DFT results

hexagonal Sm3MnGaS7 (P63), at T = 600 K by r2SCAN => a-axis lattice thermal conductivity 0.87 W/m·K, lattice thermal conductivity κl in the b direction 0.87 W/m·K, lattice thermal conductivity κl in the c direction 1.3 W/m·K
Cs3Bi2 (C2/c) by r²SCAN+rVV10 => rms atomic displacement of cesium per Cartesian direction at 298 K 0.195 angstrom, rms atomic displacement of bismuth per Cartesian direction at 298 K 0.178 angstrom
orthorhombic PNF2 (Cmc21), n-type carriers by r²SCAN + SOC => maximum PF/τ at 300 K 17 ×10¹⁰ W/(m K² s), maximum PF/τ at 600 K 38 ×10¹⁰ W/(m K² s), maximum PF/τ at 900 K 60 ×10¹⁰ W/(m K² s)
pseudobrookite-type MgTi2O5, valence-band holes by r²SCAN + SOC => absolute Seebeck coefficient S(T = 600 K) at doping level N = 1e+18 cm⁻³ 825 uV/K, absolute Seebeck coefficient S(T = 600 K) at doping level N = 1e+19 cm⁻³ 627 uV/K, absolute Seebeck coefficient S(T = 600 K) at doping level N = 1e+20 cm⁻³ 430 uV/K, absolute Seebeck coefficient S(T = 600 K) at doping level N = 1e+21 cm⁻³ 238 uV/K
SrAlGeH (P3m1) by r2SCAN (remark: signs depend on the cell's orientation) => d15 -0.8 pC/N, d22 2.5 pC/N, d31 0.1 pC/N, d33 -8.4 pC/N
α-AgSbS2 (C2/c), Ag 3d5/2 photoelectron line by HSE06 => BE relative to the VBM 365.02 eV
perovskite GdInO3 by r2SCAN => rms displacement of Gd along the a axis at 298 K 0.066 angstrom, √⟨u_b²⟩ of Gd at 298 K 0.093 angstrom, rms thermal displacement of Gd atoms parallel to c at 298 K 0.075 angstrom, rms displacement of In along the a axis at 298 K 0.063 angstrom, √⟨u_b²⟩ of In at 298 K 0.067 angstrom, rms thermal displacement of In atoms parallel to c at 298 K 0.066 angstrom
monoclinic In3MoO7 (P21) by r²SCAN+U and HSE06 (remark: signs depend on the cell's orientation) => d34 -4.0 pC/N, d36 -1.7 pC/N
rhombohedral Ba4Mn3ZrO12 (R-3m) by r²SCAN+U => rms atomic displacement of barium per Cartesian direction at 0 K 0.036 angstrom, rms atomic displacement of manganese per Cartesian direction at 0 K 0.034 angstrom, rms atomic displacement of zirconium per Cartesian direction at 0 K 0.031 angstrom, rms atomic displacement of oxygen per Cartesian direction at 0 K 0.057 angstrom
tetragonal Cu2CdGeS4 (I-42m) by r2SCAN => ωLO,max 388 cm-1
tetragonal CdMoTeO6 (P-421m), n-type carriers by r²SCAN + SOC => maximum PF/τ at 300 K 25 ×10¹⁰ W/(m K² s), maximum PF/τ at 600 K 47 ×10¹⁰ W/(m K² s), maximum PF/τ at 900 K 56 ×10¹⁰ W/(m K² s)
triclinic FeGe4P4 (P1) by HSE06 => electronic dielectric constant 14.2, refractive index 3.76, birefringence 0.202, optical reflectivity at photon energies below Eg 0.336, clamped-ion polarisability 30.3 Å³ per formula unit